DFT results

With r2SCAN meta-GGA, we obtain for K4Bi2O5 (space group P-1) a C11 of 40.7 GPa, a C12 of 18.8 GPa, a C13 of 20.1 GPa, a C22 of 66.1 GPa, a C23 of 23.3 GPa and a C33 of 61.1 GPa.
Calculations on Y2ScRuGa3Ge2 (space group Amm2) with r2SCAN meta-GGA yield a C44 of 58.8 GPa, a C55 of 79.4 GPa and a C66 of 86.1 GPa.
With r2SCAN+U, we obtain for V(PO4)F (space group P-1) a C45 of 23.9 GPa, a C46 of -4.8 GPa and a C56 of -10.5 GPa.
Calculations on Sr4Sn4O11 (space group P1) with r2SCAN meta-GGA yield a C44 of 77.7 GPa, a C55 of 69.7 GPa, a C66 of 49.2 GPa, a C14 of -1.7 GPa, a C15 of 9.4 GPa and a C16 of 21.5 GPa.
With r2SCAN meta-GGA, we obtain for Sr8PdAu2 (space group C2/m) a C46 of 3.7 GPa.
With r2SCAN meta-GGA, we obtain for SrCuAl (space group C2/m) a C46 of 8.3 GPa.
With r2SCAN meta-GGA, we obtain for NiPt (space group P4/nmm) a C11 of 385 GPa, a C12 of 154 GPa, a C13 of 203 GPa, a C33 of 275 GPa, a C44 of 122 GPa and a C66 of 90.6 GPa.
With r2SCAN meta-GGA, we obtain for YZr5P6 (space group C2/m) a C46 of 41.1 GPa.
Calculations on Sr4Bi2O9 (space group P2_1/c) with r2SCAN meta-GGA yield a C11 of 183 GPa, a C12 of 67.8 GPa, a C13 of 58.9 GPa, a C22 of 172 GPa, a C23 of 89.3 GPa and a C33 of 162 GPa.
With r2SCAN meta-GGA, we obtain for Ca3Cu4Ga2 (space group C2/m) a C11 of 88.8 GPa, a C12 of 25.7 GPa, a C13 of 37.0 GPa, a C22 of 143 GPa, a C23 of 47.5 GPa and a C33 of 109 GPa.
Calculations on Cu5Zn (space group C2/m) with r2SCAN meta-GGA yield a C44 of 86.9 GPa, a C55 of 47.7 GPa, a C66 of 85.6 GPa, a C15 of 30.5 GPa, a C25 of 0.5 GPa and a C35 of -30.3 GPa.
With r2SCAN meta-GGA, we obtain for HfZrTiPd4As4 (space group Pm) a C11 of 169 GPa, a C12 of 103 GPa, a C13 of 94.9 GPa, a C22 of 198 GPa, a C23 of 118 GPa and a C33 of 243 GPa.
With r2SCAN meta-GGA, we obtain for lithium orthogermanate (space group Cmcm) a C11 of 173 GPa, a C12 of 47.1 GPa, a C13 of 55.3 GPa, a C22 of 152 GPa, a C23 of 57.3 GPa and a C33 of 177 GPa.
Calculations on Sc6RuGe2 (space group P-62m) with r2SCAN meta-GGA yield a C11 of 149 GPa, a C12 of 58.5 GPa, a C13 of 65.3 GPa, a C33 of 128 GPa and a C44 of 63.4 GPa.
Calculations on AgAsS2 (space group C2/c) with r2SCAN meta-GGA yield a C46 of -6.5 GPa.
With r2SCAN meta-GGA, we obtain for Sr2Ni2Ge2N (space group C2/m) a C11 of 81.5 GPa, a C12 of 49.1 GPa, a C13 of 37.4 GPa, a C22 of 133 GPa, a C23 of 58.9 GPa and a C33 of 92.1 GPa.
With r2SCAN meta-GGA, we obtain for cubic double perovskite NaBa2OsO6 a C11 of 162 GPa, a C12 of 60.3 GPa and a C44 of 48.5 GPa.
With r2SCAN meta-GGA, we obtain for Nb2V5Mo5 (space group C2/m) a C44 of 101 GPa, a C55 of 59.8 GPa, a C66 of 56.6 GPa, a C15 of -35.0 GPa, a C25 of 20.5 GPa and a C35 of 17.1 GPa.
With r2SCAN meta-GGA, we obtain for Sc3NiSi2 (space group Pnma) a C44 of 79.0 GPa, a C55 of 54.4 GPa and a C66 of 80.3 GPa.
Calculations on C14H18Cl2HgN2 (space group P-4b2) with r2SCAN+rVV10 yield a C11 of 20.6 GPa, a C12 of 13.7 GPa, a C13 of 8.9 GPa, a C33 of 19.0 GPa, a C44 of 2.8 GPa and a C66 of 8.8 GPa.
With r2SCAN meta-GGA, we obtain for Ti2NbMo2 (space group R-3m) a C11 of 251 GPa, a C12 of 152 GPa, a C13 of 131 GPa, a C33 of 264 GPa, a C44 of 65.8 GPa and a C14 of 15.7 GPa.
With r2SCAN meta-GGA, we obtain for inverse Heusler Fe2CoGe a C11 of 221 GPa, a C12 of 158 GPa and a C44 of 136 GPa.
With r2SCAN meta-GGA, we obtain for RbVO2(IO3)2 (space group P-1) a C24 of -6.8 GPa, a C25 of -0.5 GPa, a C26 of 1.3 GPa, a C34 of -6.3 GPa, a C35 of -0.2 GPa and a C36 of 0.6 GPa.
Calculations on La2Pt3ZnGa4 (space group P-4m2) with r2SCAN meta-GGA yield a C11 of 157 GPa, a C12 of 83.7 GPa, a C13 of 104 GPa, a C33 of 155 GPa and a C66 of 11.7 GPa.
Calculations on ScCrV2O6 (space group P1) with r2SCAN+U yield a C24 of -4.7 GPa, a C25 of -2.4 GPa, a C26 of -1.1 GPa, a C34 of 3.0 GPa, a C35 of 3.2 GPa and a C36 of -2.7 GPa.
With r2SCAN meta-GGA, we obtain for LaGaSi (space group I4_1md) a C11 of 114 GPa, a C12 of 56.5 GPa, a C13 of 51.1 GPa, a C33 of 187 GPa, a C44 of 60.6 GPa and a C66 of 72.3 GPa.
Calculations on Mo2N (space group P63/mmc) with r2SCAN meta-GGA (remark: elastically unstable) yield a C11 of 371 GPa, a C12 of 376 GPa, a C13 of 205 GPa, a C33 of 599 GPa and a C44 of 92.5 GPa.
With r2SCAN meta-GGA, we obtain for Y2Sc3Se6 (space group C2/m) a C11 of 125 GPa, a C12 of 33.9 GPa, a C13 of 46.8 GPa, a C22 of 127 GPa, a C23 of 46.8 GPa and a C33 of 113 GPa.
With r2SCAN meta-GGA, we obtain for Ba3Sr4Sn4 (space group Immm) a C44 of 9.8 GPa, a C55 of 16.0 GPa and a C66 of 23.4 GPa.
With r2SCAN+rVV10, we obtain for Ba3Al2P4 (space group C2/c) a C11 of 88.6 GPa, a C12 of 24.5 GPa, a C13 of 35.9 GPa, a C22 of 110 GPa, a C23 of 28.4 GPa and a C33 of 72.9 GPa.
Calculations on CsPaH2Cl8 (space group P-1) with r2SCAN+rVV10 yield a C45 of 1.7 GPa, a C46 of -2.0 GPa and a C56 of -0.7 GPa.
Calculations on Ba2Cu2AlF11 (space group P32) with r2SCAN meta-GGA yield a C11 of 104 GPa, a C12 of 47.6 GPa, a C13 of 46.9 GPa, a C33 of 77.4 GPa, a C44 of 27.1 GPa and a C14 of -2.2 GPa.